LAK on r²SCAN geometries run on In-Ga-Zn oxide (amorphous, 3:2:1 metal atomic ratio), O atom (bonded to 2 Ga and 1 Zn; 2.55 Å from the defect) at an O vacancy with one H 2.9 Å away (charge -1; as H on metal; the missing O was bonded to 1 In, 1 Ga and 2 Zn; the metals nearest to the vacant site are Ga at 1.7 Å, In at 1.9 Å, Zn at 2.2 Å, Zn at 2.3 Å and In at 3.6 Å) (remark: such values missed their lab check; a learned potential made the glass; it may ionize in a larger cell; metals trap two of the electrons, and in HSE06 such forms are almost never as stable as charge +1) finished: electric quadrupole coupling constant C_Q of the O-17 nucleus = 5.40 MHz
ωB97M-V/C-PCM//B3LYP-D4 run on the aqueous oxidation of the Si-C bond of Si(OSiH3)(OH)2-CH3 (a cluster model of a low-k organosilicate) by HO2⁻, 3 further explicit waters, etchant at 1 mol/L, multistep oxidation (remark: this method missed its lab check; probably too high, as this functional overestimates saddles with a long O-O bond) finished: Gibbs free energy barrier at 25 °C (largest rise from the reactants or any preceding minimum) = 126.4 kJ/mol, decadic logarithm of the Eyring–Polanyi rate per bond in s⁻¹ at 25 °C with etchant at 1 mol dm⁻³ = -9.3
HSE06 on r²SCAN geometries run on amorphous In-Ga-Zn oxide (In:Ga:Zn = 2:1:3), Zn atom (bonded to 4 O; 3.07 Å from the defect) at an O vacancy holding one H (charge -1; as H on metal; the missing O was bonded to 2 In, 1 Ga and 1 Zn; nearest metals In at 2.0 Å, In at 2.2 Å, Zn at 2.5 Å, Ga at 3.0 Å and Zn at 3.1 Å) (remark: such values missed their lab check; a learned potential made the glass; metals trap two of the electrons, and in HSE06 such forms are almost never as stable as charge +1) finished: QCC C_Q for Zn-67 = -17.5 MHz
LDA on r²SCAN+rVV10 geometries run on a free-standing (001) film of 6 cation layers cut from polar orthorhombic (Pca21) Hf0.5Zr0.5O2, polar axis c, Hf and Zr in alternate planes, 1×2 cell, with 2 × (OH⁻ added on the positive face and H⁺ added on the negative face), doped with 2 In for Hf and 1 O vacancy per 53 Å² cell, dopants in the outermost cation layer at the polarization's negative face (remark: the same calculation in r2SCAN+rVV10 missed its lab check; includes a lasting rearrangement of the host; includes a rearrangement of a face with the dopants in the middle) finished: E(In at site) − E(In at mid-film), negative if favorable = -0.610 eV per In
r²SCAN+rVV10 run on 2H-MoSe2, Pt incorporated on the Mo sublattice (Pt_Mo) finished: dNN(Pt–Se) at q = +1 = 2.42 Å, off-center displacement of Pt (charge state +1) = 0.57 Å, dNN(Pt–Se) at q = -2 = 2.43 Å, off-center displacement of Pt (charge state -2) = 0.70 Å
r²SCAN+rVV10 run on one Si atom on suspended monolayer hexagonal BN with a tetravacancy of one B and its three bonded neighbours, at the transition state for permeation (remark: bonds of the sheet break open) finished: computed electronic bandgap at the Gamma point (periodic sheet, 68 atoms) = 1.79 eV
r2SCAN run on amorphous In-Ga-Zn oxide (In:Ga:Zn = 1:2:1), Zn atom (bonded to 4 O; 2.62 Å from the defect) at interstitial H (charge +1; as a hydroxyl; nearest metals Zn at 2.2 Å, Zn at 2.6 Å, Ga at 2.7 Å, Ga at 2.8 Å and In at 2.9 Å) (remark: not checked against measurements; a learned potential made the glass; without the cell's charged background, about 0.2 eV higher per unit of positive charge; with the core hole its sign may differ) finished: initial-state ΔBE(Zn 1s) vs. the Zn mean in the defect-free film = -0.03 eV, initial-state contribution to the Zn 1s binding energy shift, referenced to the same atom with no defect present = 0.03 eV
r2SCAN run on Sc at the Σ7 (321)[-111] symmetric tilt grain boundary in bcc Mo, Mo-site substitution at the loosest site, GB area per solute 0.93 nm² (remark: this method missed its lab check) finished: dopant or impurity segregation energy, bulk Mo substitutional site as zero (negative if trapped) = -0.76 eV
RPBE//rev-vdW-DF2 run on OCCHCO* on Rh(100) (remark: the same calculation in rev-vdW-DF2 missed its lab check) finished: E_f [H2O(g)/CH4(g)/H2(g) reference] = 5.27 eV
PBEsol + Kubo-Greenwood run on AlNi3 (Pm-3m), randomly placed Al vacancies, 12.0 per 100 lattice sites, i.e. 48% of the Al sublattice, ferromagnetic initialization, static lattice, directionally averaged, two-current model (remark: spin mixing could raise it; any ferromagnetism of this host is weak, and may not be real; the lattice partly rebuilt itself on relaxing; a cell changed shape, which a film might not allow) finished: residual (zero-temperature) resistivity = 47.2 μΩ-cm, concentration-normalised residual resistivity of the defects = 3.9 μΩ cm per % of sites
r²SCAN ΔSCF run on cubic O3Y2 (Ia-3), Ge–vacancy defect pair (Ge_Y–V_O), charge -1, on the Y site with 6 O at 2.25 to 2.33 Å, atom: Y with 5 O at 2.13 to 2.38 Å, 2.4 Å from the defect (remark: such values missed their lab check, which had only other elements) finished: Y 3d XPS chemical shift vs. the equivalent site in the defect-free crystal = -0.39 eV, Y 3d BE shift referenced to the mean over Y sites in the pristine host = -0.42 eV, initial-state contribution to the Y 3d core-level shift relative to the same site in the perfect crystal = -0.14 eV, final-state relaxation contribution to the Y 3d BE shift from the perfect-lattice value at the same site = -0.25 eV
optB88-vdW//rev-vdW-DF2 run on Si3H8* dissociation into SiH3SiH2SiH2* and H* on the Si-terminated (112) surface of tetragonal MoSi2 with 14.5 preadsorbed F atoms per nm², surface cell area 1.24 nm² (remark: the same calculation in rev-vdW-DF2 missed its lab check on clean surfaces' barriers; the surface itself rearranges; the layer rearranges into a lower form than its reference; the layer has a lower arrangement that the search missed; the barrier may be far too high, as the path may not begin at the reactant's lowest pose; counts from the reactant's rearranged layer; the top may be too high, as its layer is in a higher form than the reactant's; may include a further rebuilding of the surface) finished: forward activation barrier from the adsorbed reactant = 1.74 eV